β-Ga2O3 (space group C2/m), Gd on Ga's site, octahedral Ga site, neutral, 1e20 defects/cm³, averaged over directions by r2SCAN + T-matrix and Boltzmann transport (remark: this method missed its lab check) => κ_lat(200 K) 19.8 W/(m·K), κ_lat(400 K) 10.3 W/(m·K), κ_lat(600 K) 7.16 W/(m·K)
cubic diamond (carbon), Zn on a lattice site, neutral defect with 2 unpaired electrons, concentration 1 × 10²⁰ cm⁻³ by HSE06 (partly with r2SCAN force constants) + T-matrix and Boltzmann transport (remark: the same calculation in r2SCAN missed its lab check; leaves out scattering by the defect's spin or reorientation; rough, as its spin state depends on the k-points) => κ_lat(200 K) 429 W/(m·K), κ_lat(400 K) 369 W/(m·K), κ_lat(600 K) 365 W/(m·K)
4H-silicon carbide (space group P6_3mc, no. 186), interstitial Ta atom, 4H, q = +3, n_def = 1×10²⁰ cm⁻³, without phonon-carrier scattering, isotropic average by r2SCAN + T-matrix and Boltzmann transport (remark: this method missed its lab check on dopants that give free carriers; the defect's scattering is probably a little low) => κ_lat(200 K) 139 W/(m·K), κ_lat(400 K) 80.3 W/(m·K), κ_lat(600 K) 61.3 W/(m·K)
BN (space group F-43m), interstitial Al, charge +1, no free-carrier scattering, 1e20 defects/cm³ by r2SCAN + T-matrix and Boltzmann transport (remark: this method missed its lab check on dopants that give free carriers; the defect's scattering is probably a little low) => κ_lat(200 K) 325 W/(m·K), κ_lat(400 K) 202 W/(m·K), κ_lat(600 K) 183 W/(m·K)